With r²SCAN+U, we obtain for BiMnSbO₆ (P3̄1c) (600 K) a median free path ℓ of the phonons that carry heat of 7.0 nm, a median group velocity v_g of the heat carriers of 2.3 km/s and a median relaxation time τ of the heat carriers of 3.8 ps.
Calculations on Ba5TeSe4 (Immm) (at 300 K) with r²SCAN+rVV10 yield a κ_L ∥ a (within one 100 nm grain) of 3.6 W/mK, a lattice thermal conductivity κ_L of an individual 100 nm crystallite along the b axis of 3.5 W/mK and a phonon thermal conductivity in the c direction inside one 100 nm grain of 2.6 W/mK.
Calculations on Ca₃MnN₄ (Pnma) with r²SCAN yield a ΔH_f of -0.9 eV per atom.
Calculations on V4AlC3 MAX phase (P63/mmc) with r²SCAN yield a ΔH_f of -0.6 eV per atom.
Calculations on electrons in MgZn4Te5 (P3m1) with r²SCAN with spin–orbit coupling yield a Seebeck coefficient at 300 K and a carrier concentration of 1e+18 cm⁻³ of -250 μV/K, a Seebeck coefficient at 300 K and a carrier concentration of 1e+19 cm⁻³ of -110 μV/K and a Seebeck coefficient at 300 K and a carrier concentration of 1e+20 cm⁻³ of -44 μV/K.
With r²SCAN, we obtain for Ba₃Al₂F₁₂ (Pnnm) (300 K) a 50% thermal conductivity accumulation frequency of 41 cm^-1 and a 90% thermal conductivity accumulation frequency of 286 cm^-1.
With r²SCAN, we obtain for CuMnCr₄S₈ (F4̄3m) a net magnetic moment μ of 1.1 μ_B/atom.
Calculations on orthorhombic tungstic oxide (Pbcn) with r²SCAN yield a dominant Raman mode frequency of 799 cm^-1, an area % of the strongest Raman peak of 42, a Raman scattering efficiency of the most intense mode of 4700 ×10⁻⁹ per cm per sr, a sum of the scattering efficiencies of all Raman lines of 11000 ×10⁻⁹ per cm per sr and an orientationally averaged clamped-ion permittivity of 5.30. In experiments on WO3 (P21/c), the electronic permittivity is 5 (300 K).
Calculations on LaCu2ScO2Se2 (P4mm) with HSE06 yield an electronic contribution to the dielectric constant of 7.12, a n of 2.67, a refractive index anisotropy (Δn) of 0.181, a sub-bandgap reflectance of 0.207 and an electronic part of the polarisability (α_el) of 21.2 Å³ per formula unit.
Calculations on ordered BiSbTe₁.₅Se₁.₅ (R3m) (300 K) with r²SCAN+rVV10 yield a third-order force as a percentage of the second-order force for classical thermal displacements of 20, a Γ_4ph as a percentage of Γ_total for heat-carrying phonons of 7 and an off-diagonal contribution to lattice thermal conductivity in percent of 14.
With r²SCAN with spin–orbit coupling, we obtain for Ag₂AuAsS₄ (I4̄) (remark: The undoped crystal's own electrons and holes change the coefficient by 10 μV/K or more up to 10¹⁸ per cm³ at 300 K, up to 10¹⁹ at 600 K and up to 10²⁰ at 900 K, and the second set's often at heavier doping and lower temperature too. Those values, of which some even have their sign reversed, hang on the gap, and on giving electrons and holes the same relaxation time. r2SCAN usually makes a gap too narrow. HSE06 gives these bands a gap of 0.83 eV) a S_undoped(300 K) of -247 μV/K, a S_undoped(600 K) of -118 μV/K and a S_undoped(900 K) of -86 μV/K.
Calculations on SrZn₃(CO₃)₄ (R32) with r²SCAN (remark: has imaginary modes) yield a most negative phonon frequency of -46 cm^-1, an ω_max of 1603 cm^-1 and a highest longitudinal-optic mode frequency at the Brillouin zone centre of 1603 cm^-1.
With r²SCAN, we obtain for thulium orthovanadate (I4₁/amd) a one-dimensional rms displacement of Tm atoms at 298 K of 0.067 angstrom, a one-dimensional rms displacement of V atoms at 298 K of 0.065 angstrom and a one-dimensional rms displacement of O atoms at 298 K of 0.093 angstrom.
Calculations on holes in LiAuF6 (R-3) with r²SCAN with spin–orbit coupling (remark: The holes are so heavy that they may hop rather than move in bands, which the calculation assumes) yield a Seebeck coefficient at 600 K and a carrier concentration of 1e+18 cm⁻³ of 850 μV/K, a Seebeck coefficient at 600 K and a carrier concentration of 1e+19 cm⁻³ of 651 μV/K, a Seebeck coefficient at 600 K and a carrier concentration of 1e+20 cm⁻³ of 453 μV/K and a Seebeck coefficient at 600 K and a carrier concentration of 1e+21 cm⁻³ of 253 μV/K.
With HSE06 with spin–orbit coupling, we obtain for AgCuIn₂Te₄ (I4̄2m) an intrinsic σ/τ along the a axis at 300 K of 3.7e-05 ×10¹⁸ per Ω m s, an intrinsic σ/τ along the a axis at 600 K of 0.017 ×10¹⁸ per Ω m s, an intrinsic σ/τ along the a axis at 900 K of 0.17 ×10¹⁸ per Ω m s, an intrinsic c-axis conductivity normalised by the relaxation time τ at 300 K of 3.8e-05 ×10¹⁸ per Ω m s, an intrinsic c-axis conductivity normalised by the relaxation time τ at 600 K of 0.017 ×10¹⁸ per Ω m s and an intrinsic c-axis conductivity normalised by the relaxation time τ at 900 K of 0.17 ×10¹⁸ per Ω m s.
Calculations on conduction-band electrons in caesium iodate (R3m) with r²SCAN with spin–orbit coupling yield a Seebeck coefficient at 900 K and a carrier concentration of 1e+18 cm⁻³ of -599 μV/K, a Seebeck coefficient at 900 K and a carrier concentration of 1e+19 cm⁻³ of -402 μV/K, a Seebeck coefficient at 900 K and a carrier concentration of 1e+20 cm⁻³ of -215 μV/K and a Seebeck coefficient at 900 K and a carrier concentration of 1e+21 cm⁻³ of -97 μV/K.
With r²SCAN and HSE06, we obtain for Cu2As2O7 (C2/m) (remark: has imaginary modes) an electronic contribution to the dielectric constant of 3.43, a n of 1.85, a refractive index anisotropy (Δn) of 0.147, a sub-bandgap reflectance of 0.089, an electronic part of the polarisability (α_el) of 14.5 Å³ per formula unit and a highest polar LO phonon frequency of 1029 cm^-1.
Calculations on Tl₂MnGeTe₄ (I4̄2m) with r²SCAN+rVV10 yield an arithmetic mean of the phonon frequencies of 94 cm^-1, a Debye temperature from the mean phonon frequency of 181 K, a widest phononic band gap of 24 cm^-1, a vibrational energy at 0 K of 17.6 meV/atom and a specific heat c_v at 298 K of 0.186 J/g·K.
Calculations on NdPO4 (P21/c) with r²SCAN yield a Nd phonon band center of 138 cm^-1, a P phonon band center of 648 cm^-1 and an O phonon band center of 507 cm^-1.
With r²SCAN with spin–orbit coupling, we obtain for holes in lutetium orthoniobate (P2/c) a Seebeck coefficient at 900 K and a carrier concentration of 1e+18 cm⁻³ of 827 μV/K, a Seebeck coefficient at 900 K and a carrier concentration of 1e+19 cm⁻³ of 629 μV/K, a Seebeck coefficient at 900 K and a carrier concentration of 1e+20 cm⁻³ of 432 μV/K and a Seebeck coefficient at 900 K and a carrier concentration of 1e+21 cm⁻³ of 244 μV/K.
Calculations on HfCoP (Pnma) with HSE06 with spin–orbit coupling yield a thermoelectric power of the undoped crystal parallel to the c axis at 300 K of -81 μV/K, a thermoelectric power of the undoped crystal parallel to the c axis at 600 K of -83 μV/K and a thermoelectric power of the undoped crystal parallel to the c axis at 900 K of -76 μV/K.
With r²SCAN, we obtain for PtAlO4 (I41md) a V/N of 10 Å^3/atom.
With r²SCAN, we obtain for inverse spinel Mg2SnO4 (Imma) (at 600 K) a κ_L ∥ a (within one 100 nm grain) of 5.7 W/mK, a lattice thermal conductivity κ_L of an individual 100 nm crystallite along the b axis of 8.5 W/mK and a phonon thermal conductivity in the c direction inside one 100 nm grain of 5.8 W/mK.
Calculations on SrZnOSe (P6₃mc) (300 K) with r²SCAN yield a third-order force as a percentage of the second-order force for classical thermal displacements of 22, a Γ_4ph as a percentage of Γ_total for heat-carrying phonons of 12 and an off-diagonal contribution to lattice thermal conductivity in percent of 2.
With r²SCAN and r²SCAN+rVV10, we obtain for orthorhombic silicon monophosphide (Cmc2₁) (remark: signs depend on the cell's orientation) a r42 (ionic) of -0.01 pm/V, a r23 (ionic) of 0.03 pm/V, a r51 (ionic) of -0.02 pm/V, a r13 (ionic) of 0.00 pm/V and a r33 (ionic) of -0.02 pm/V.
With HSE06 with spin–orbit coupling, we obtain for conduction-band electrons in MgSn(SO₄)₂ (C2/m) a Seebeck coefficient at 300 K and a carrier concentration of 1e+18 cm⁻³ of -618 μV/K, a Seebeck coefficient at 300 K and a carrier concentration of 1e+19 cm⁻³ of -421 μV/K, a Seebeck coefficient at 300 K and a carrier concentration of 1e+20 cm⁻³ of -231 μV/K and a Seebeck coefficient at 300 K and a carrier concentration of 1e+21 cm⁻³ of -84 μV/K.
With r²SCAN+U+rVV10, we obtain for nickel(IV) oxide (R3̄m) a ΔE_hull of 156 meV/atom and a density of 5.17 g/cm^3.
Calculations on conduction-band electrons in Ba₂Cu₂O₃ (C2/m) with HSE06 with spin–orbit coupling yield a Seebeck coefficient at 900 K and a carrier concentration of 1e+18 cm⁻³ of -796 μV/K, a Seebeck coefficient at 900 K and a carrier concentration of 1e+19 cm⁻³ of -598 μV/K, a Seebeck coefficient at 900 K and a carrier concentration of 1e+20 cm⁻³ of -400 μV/K and a Seebeck coefficient at 900 K and a carrier concentration of 1e+21 cm⁻³ of -205 μV/K.
Calculations on RhTeCl (C2/m) with r²SCAN+rVV10 yield a distance between the nearest rhodium and chlorine atoms of 2.52 angstrom and a distance between the nearest rhodium and tellurium atoms of 2.56 angstrom.
With r²SCAN, we obtain for Na2PdF4 (P21/c) (at 300 K) a third-order force as a percentage of the second-order force for classical thermal displacements of 24, a Γ_4ph as a percentage of Γ_total for heat-carrying phonons of 12 and an off-diagonal contribution to lattice thermal conductivity in percent of 19.
Calculations on Sr₂MnN₃ (P1̄) with r²SCAN yield a one-dimensional rms displacement of Sr atoms at 298 K of 0.086 angstrom, a one-dimensional rms displacement of Mn atoms at 298 K of 0.066 angstrom and a one-dimensional rms displacement of N atoms at 298 K of 0.091 angstrom.
Calculations on ordered Mg₀.₂₅Zn₀.₇₅S (P4̄3m) with r²SCAN yield a ⟨ε_static⟩ of 8.0, an average polar optical phonon (POP) energy of 44 meV and a mean phonon energy of 28 meV.